Computed values

Calculations on Co2Pt8ZnCd (I4/mmm, tetragonal) with MACE-MPA-0 (machine-learned potential) yield an isotropic aggregate VS of 2.108 km/s and an elastic Debye temperature θD of 285.6 K.
Calculations on SrCdSn2O6 (R3, rhombohedral) with GGA-PBEsol yield an isotropic aggregate VS of 2.702 km/s and an elastic Debye temperature θD of 375.9 K.
Calculations on K4Ca2Cd2Bi3Sb (Fmm2) with PET-MAD-S 1.6 (machine-learned potential) yield an isotropic aggregate VS of 1.677 km/s and an elastic Debye temperature θD of 167.4 K.
With MACE-MPA-0 (machine-learned potential), we obtain for ZnInGaTe3S (P1, triclinic) an isotropic aggregate VS of 1.825 km/s and an elastic Debye temperature θD of 192.7 K.
Calculations on YCuSSe (Cmm2, orthorhombic) with GGA-PBEsol yield an isotropic aggregate VS of 2.227 km/s and an elastic Debye temperature θD of 269.5 K.
With PBEsol+D3(BJ)+SOC, we obtain for InAl3P2Sb2 (R3m, rhombohedral) an isotropic aggregate VS of 2.783 km/s and an elastic Debye temperature θD of 315.8 K.
With LDA, we obtain for AlPS2Se2 (C2, monoclinic) an isotropic aggregate VS of 2.255 km/s and an elastic Debye temperature θD of 263.2 K.
Calculations on ScBS3 (C2/m, monoclinic) with GGA-PBEsol yield an isotropic aggregate VS of 3.880 km/s and an elastic Debye temperature θD of 510.3 K.